First-principles data

Crystal & System & Functional & Remark & Result \\
\hline
aqueous complexation reaction [In(H$_2$O)$_6$]³⁺ + C$_4$H$_2$O$_4$²⁻ = [In(C$_4$H$_3$O$_4$)(OH)(H$_2$O)$_4$]⁺ + H$_2$O & ligand, in any protonation state: maleate & LC-ωPBE-D3(BJ)/SMD//B3LYP-D4 with no outer waters & the same calculation in ωB97M-V/SMD missed its lab check; the method's mean absolute error on like measurements is 8.8 log units & log10 K$_{assoc}$ at T = 25 °C 16.0 \\
formation of [SnF$_5$(H$_2$O)]⁻ from [SnF$_4$(H$_2$O)$_2$] and F⁻ in water with release of H$_2$O & - & PBE0-D3(BJ)/SMD//B3LYP-D4 with no outer waters & the same calculation in ωB97M-V/SMD missed its lab check; the method's mean absolute error on like measurements is 8.8 log units & log10 K$_{assoc}$ at T = 25 °C 20.8 \\
the aqueous equilibrium [Mo(H2O)6]³⁺ + NH2OH ⇌ [Mo(NH2OH)(H2O)5]³⁺ + H2O & ligand, in any protonation state: hydroxylamine & ωB97M-V/SMD//B3LYP-D4 with no outer waters & this method missed its lab check; the method's mean absolute error on like measurements is 8.1 log units & log10 K$_{assoc}$ at T = 25 °C 6.1; ΔG°_rxn(25 °C) -34.9 kJ/mol \\
conversion of aqueous [Cu(HO$_2$)(H$_2$O)$_4$]⁺ and HO$_2$⁻ into dissolved [Cu(HO$_2$)$_2$(H$_2$O)$_3$] plus H$_2$O & ligand, in any protonation state: peroxide & PBE0-D3(BJ)/SMD//B3LYP-D4 with no outer waters & the same calculation in ωB97M-V/SMD missed its lab check; the method's mean absolute error on like measurements is 8.8 log units & log10 K$_{assoc}$ at T = 25 °C 12.2 \\
the aqueous equilibrium [Ca(H2O)9]²⁺ + C6H5O7³⁻ ⇌ [Ca(C6H5O7)(H2O)5]⁻ + 4 H2O & ligand, in any protonation state: citrate & LC-ωPBE-D3(BJ)/SMD//B3LYP-D4 with no outer waters & the same calculation in ωB97M-V/SMD missed its lab check; the method's mean absolute error on like measurements is 8.8 log units & log10 K$_{assoc}$ at T = 25 °C 18.4 \\
formation of [Mn(NH$_3$)$_3$(H$_2$O)$_3$]²⁺ from [Mn(NH$_3$)$_2$(H$_2$O)$_4$]²⁺ and NH$_3$ in aqueous solution with release of H$_2$O & - & ωB97M-V/SMD//B3LYP-D4 with no outer waters & this method missed its lab check; the method's mean absolute error on like measurements is 8.1 log units & log10 K$_{assoc}$ at T = 25 °C 2.2; ΔG°_rxn(25 °C) -12.7 kJ/mol \\
C$_5$HF$_6$O$_2$⁻ binding to [Fe(H$_2$O)$_6$]³⁺ in water to give [Fe(C$_5$HF$_6$O$_2$)(H$_2$O)$_4$]²⁺ with release of 2 H$_2$O & ligand, in any protonation state: hexafluoroacetylacetonate & ωB97M-V/SMD//B3LYP-D4 with 12 explicit outer waters & this method missed its lab check; the method's mean absolute error on like measurements is 1.8 log units & log10 K$_{assoc}$ at T = 25 °C 4.6; ΔG°_rxn(25 °C) -26.1 kJ/mol \\
the aqueous equilibrium [Zn(H2O)6]²⁺ + CH5N ⇌ [Zn(CH5N)(H2O)5]²⁺ + H2O & ligand, in any protonation state: methylamine & r2SCAN-D4/SMD//B3LYP-D4 with no outer waters & the same calculation in ωB97M-V/SMD missed its lab check; the method's mean absolute error on like measurements is 8.8 log units & log10 K$_{assoc}$ at T = 25 °C 3.5 \\
[Al(H$_2$O)$_6$]³⁺ + H$_2$PO$_2$⁻ ⇌ [Al(H$_2$PO$_2$)(H$_2$O)$_5$]²⁺ + H$_2$O in water & ligand, in any protonation state: hypophosphite & ωB97M-V/SMD//B3LYP-D4 with 12 explicit outer waters & this method missed its lab check; the method's mean absolute error on like measurements is 1.8 log units & log10 K$_{assoc}$ at T = 25 °C 3.8; ΔG°_rxn(25 °C) -21.7 kJ/mol \\
complexation equilibrium [CuF$_3$(H$_2$O)]⁻(aq) + F⁻(aq) ⇌ [CuF$_4$]²⁻(aq) + H$_2$O & - & ωB97M-V/SMD//B3LYP-D4 with no outer waters & this method missed its lab check; the method's mean absolute error on like measurements is 8.1 log units & log10 K$_{assoc}$ at T = 25 °C 6.9; ΔG°_rxn(25 °C) -39.3 kJ/mol \\
[In(H$_2$O)$_6$]³⁺ + C$_6$H$_5$O⁻ ⇌ [In(C$_6$H$_5$O)(H$_2$O)$_5$]²⁺ + H$_2$O in water & ligand, in any protonation state: phenolate & ωB97M-V/SMD//B3LYP-D4 with 12 explicit outer waters plus a DLPNO-CCSD(T) correction found without them & the same calculation in ωB97M-V/SMD missed its lab check; the method's mean absolute error on like measurements is 2.3 log units & log10 K$_{assoc}$ at T = 25 °C 7.7 \\
reaction [Ir(H$_2$O)$_6$]³⁺ + NH$_2$OH ⇌ [Ir(NH$_2$OH)(H$_2$O)$_5$]³⁺ + H$_2$O in aqueous solution & ligand, in any protonation state: hydroxylamine & ωB97M-V/SMD//B3LYP-D4 with no outer waters & this method missed its lab check; the method's mean absolute error on like measurements is 8.1 log units & log10 K$_{assoc}$ at T = 25 °C 12.2; ΔG°_rxn(25 °C) -69.9 kJ/mol \\
the aqueous equilibrium [Ni(H2O)6]²⁺ + H2PO4⁻ ⇌ [Ni(H2PO4)(H2O)5]⁺ + H2O & ligand, in any protonation state: phosphate & ωB97M-V/SMD//B3LYP-D4 with 12 explicit outer waters & this method missed its lab check; the method's mean absolute error on like measurements is 1.8 log units & log10 K$_{assoc}$ at T = 25 °C 2.0; ΔG°_rxn(25 °C) -11.4 kJ/mol \\
complexation equilibrium [Cd(H$_2$O)$_7$]²⁺ + C$_2$H$_2$N$_3$⁻ ⇌ [Cd(C$_2$H$_2$N$_3$)(H$_2$O)$_5$]⁺ + 2 H$_2$O in water & ligand, in any protonation state: 1,2,4-triazole & PBE0-D3(BJ)/SMD//B3LYP-D4 with 12 explicit outer waters & the same calculation in ωB97M-V/SMD missed its lab check; the method's mean absolute error on like measurements is 2.2 log units & log10 K$_{assoc}$ at T = 25 °C 7.7 \\
the aqueous equilibrium [Cu(H2O)4]⁺ + C6H4NO2⁻ ⇌ [Cu(C6H4NO2)(H2O)] + 3 H2O & ligand, in any protonation state: picolinate & ωB97M-V/SMD//B3LYP-D4 with no outer waters & this method missed its lab check; the method's mean absolute error on like measurements is 8.1 log units; a structure keeps a stray imaginary mode & log10 K$_{assoc}$ at T = 25 °C 11.2; ΔG°_rxn(25 °C) -64.1 kJ/mol \\
substitution of H$_2$O in [VCl(H$_2$O)$_5$]²⁺ by Cl⁻ to give [VCl$_2$(H$_2$O)$_4$]⁺ in water & - & ωB97M-V/C-PCM//B3LYP-D4 with no outer waters & the same calculation in ωB97M-V/SMD missed its lab check & log10 K$_{assoc}$ at T = 25 °C 8.5 \\
the aqueous equilibrium [Mg(H2O)6]²⁺ + NO3⁻ ⇌ [Mg(NO3)(H2O)5]⁺ + H2O & ligand, in any protonation state: nitrate & r2SCAN-D4/SMD//B3LYP-D4 with no outer waters & the same calculation in ωB97M-V/SMD missed its lab check; the method's mean absolute error on like measurements is 8.8 log units & log10 K$_{assoc}$ at T = 25 °C 0.9 \\
the aqueous equilibrium [Co(C2H3O2)(H2O)5]⁺ + C2H3O2⁻ ⇌ [Co(C2H3O2)2(H2O)4] + H2O & ligand, in any protonation state: acetate & PBE0-D3(BJ)/SMD//B3LYP-D4 with no outer waters & the same calculation in ωB97M-V/SMD missed its lab check; the method's mean absolute error on like measurements is 8.8 log units & log10 K$_{assoc}$ at T = 25 °C 4.9 \\
[Ru(H$_2$O)$_6$]³⁺ + C$_2$F$_3$O$_2$⁻ ⇌ [Ru(C$_2$F$_3$O$_2$)(H$_2$O)$_5$]²⁺ + H$_2$O in water & ligand, in any protonation state: trifluoroacetate & ωB97M-V/C-PCM//B3LYP-D4 with no outer waters & the same calculation in ωB97M-V/SMD missed its lab check & log10 K$_{assoc}$ at T = 25 °C 16.0 \\
aqueous equilibrium [AgCl2]⁻ + Cl⁻ + H2O ⇌ [AgCl3(H2O)]²⁻ & - & r2SCAN-D4/SMD//B3LYP-D4 with 12 explicit outer waters & the same calculation in ωB97M-V/SMD missed its lab check; the method's mean absolute error on like measurements is 1.9 log units & log10 K$_{assoc}$ at T = 25 °C -2.9 \\
formation of [Ni(NH$_2$OH)$_2$(H$_2$O)$_4$]²⁺ from [Ni(NH$_2$OH)(H$_2$O)$_5$]²⁺ and NH$_2$OH in aqueous solution with release of H$_2$O & ligand, in any protonation state: hydroxylamine & ωB97M-V/SMD//B3LYP-D4 with 12 explicit outer waters & this method missed its lab check; the method's mean absolute error on like measurements is 1.8 log units & log10 K$_{assoc}$ at T = 25 °C 2.0; ΔG°_rxn(25 °C) -11.3 kJ/mol \\
the aqueous equilibrium [Au(H2O)4]³⁺ + C3H4N2 ⇌ [Au(C3H4N2)(H2O)3]³⁺ + H2O & ligand, in any protonation state: pyrazole & ωB97M-V/SMD//B3LYP-D4 with 12 explicit outer waters & this method missed its lab check; the method's mean absolute error on like measurements is 1.8 log units & log10 K$_{assoc}$ at T = 25 °C 10.3; ΔG°_rxn(25 °C) -58.9 kJ/mol \\
aqueous-phase ligand exchange [Ru(H$_2$O)$_6$]²⁺ + C$_2$H$_2$N$_3$⁻ → [Ru(C$_2$H$_2$N$_3$)(H$_2$O)$_5$]⁺ + H$_2$O & ligand, in any protonation state: 1,2,4-triazole & ωB97M-V/SMD//B3LYP-D4 with no outer waters & this method missed its lab check; the method's mean absolute error on like measurements is 8.1 log units & log10 K$_{assoc}$ at T = 25 °C 15.5; ΔG°_rxn(25 °C) -88.2 kJ/mol \\
aqueous-phase complex formation step [BiF$_2$(H$_2$O)$_5$]⁺ + F⁻ ⇄ [BiF$_3$(H$_2$O)$_4$] + H$_2$O & - & r2SCAN-D4/SMD//B3LYP-D4 with 12 explicit outer waters & the same calculation in ωB97M-V/SMD missed its lab check; the method's mean absolute error on like measurements is 1.9 log units & log10 K$_{assoc}$ at T = 25 °C 2.3 \\
[Mn(H$_2$O)$_6$]²⁺ + C$_2$H$_6$O$_7$P$_2$²⁻ = [Mn(C$_2$H$_6$O$_7$P$_2$)(H$_2$O)$_4$] + 2 H$_2$O (aqueous) & ligand, in any protonation state: 1-hydroxyethane-1,1-diphosphonate & PBE0-D3(BJ)/SMD//B3LYP-D4 with no outer waters & the same calculation in ωB97M-V/SMD missed its lab check; the method's mean absolute error on like measurements is 8.8 log units & log10 K$_{assoc}$ at T = 25 °C 15.2 \\
[Zn(H$_2$O)$_6$]²⁺ + C$_2$O$_4$²⁻ = [Zn(C$_2$O$_4$)(H$_2$O)$_4$] + 2 H$_2$O (aqueous) & ligand, in any protonation state: oxalate & PBE0-D3(BJ)/SMD//B3LYP-D4 with 12 explicit outer waters & the same calculation in ωB97M-V/SMD missed its lab check; the method's mean absolute error on like measurements is 2.2 log units & log10 K$_{assoc}$ at T = 25 °C 6.7 \\
[Cu(H$_2$O)$_6$]²⁺ + C$_2$H$_2$O$_2$S²⁻ = [Cu(C$_2$H$_2$O$_2$S)(H$_2$O)$_3$] + 3 H$_2$O (aqueous) & ligand, in any protonation state: thioglycolate & r2SCAN-D4/SMD//B3LYP-D4 with 12 explicit outer waters & the same calculation in ωB97M-V/SMD missed its lab check; the method's mean absolute error on like measurements is 1.9 log units & log10 K$_{assoc}$ at T = 25 °C 18.0 \\
formation of [Cu(C$_3$H$_4$N$_2$)(H$_2$O)$_5$]²⁺ from [Cu(H$_2$O)$_6$]²⁺ and C$_3$H$_4$N$_2$ in aqueous solution with release of H$_2$O & ligand, in any protonation state: pyrazole & ωB97M-V/SMD//B3LYP-D4 with 12 explicit outer waters & this method missed its lab check; the method's mean absolute error on like measurements is 1.8 log units & log10 K$_{assoc}$ at T = 25 °C 4.4; ΔG°_rxn(25 °C) -25.0 kJ/mol \\
aqueous complexation of [Zn(C$_2$H$_7$NO)(H$_2$O)$_4$]²⁺ by C$_2$H$_7$NO yielding [Zn(C$_2$H$_7$NO)$_2$(H$_2$O)$_2$]²⁺ + 2 H$_2$O & ligand, in any protonation state: ethanolamine & PBE0-D3(BJ)/SMD//B3LYP-D4 with 12 explicit outer waters & the same calculation in ωB97M-V/SMD missed its lab check; the method's mean absolute error on like measurements is 2.2 log units & log10 K$_{assoc}$ at T = 25 °C 3.7 \\
aqueous equilibrium [Ce(H2O)9]⁴⁺ + NH3 ⇌ [Ce(NH3)(H2O)8]⁴⁺ + H2O & - & ωB97M-V/SMD//B3LYP-D4 with no outer waters & this method missed its lab check; the method's mean absolute error on like measurements is 8.1 log units & log10 K$_{assoc}$ at T = 25 °C 2.8; ΔG°_rxn(25 °C) -15.9 kJ/mol \\
formation of [SiF$_5$(H$_2$O)]⁻ from [SiF$_4$(H$_2$O)$_2$] and F⁻ in water with release of H$_2$O & - & PBE0-D3(BJ)/SMD//B3LYP-D4 with no outer waters & the same calculation in ωB97M-V/SMD missed its lab check; the method's mean absolute error on like measurements is 8.8 log units & log10 K$_{assoc}$ at T = 25 °C 21.7 \\
F⁻ binding to [Ti(H$_2$O)$_6$]³⁺ in water to give [TiF(H$_2$O)$_5$]²⁺ and H$_2$O & - & ωB97M-V/C-PCM//B3LYP-D4 with no outer waters & the same calculation in ωB97M-V/SMD missed its lab check & log10 K$_{assoc}$ at T = 25 °C 32.9 \\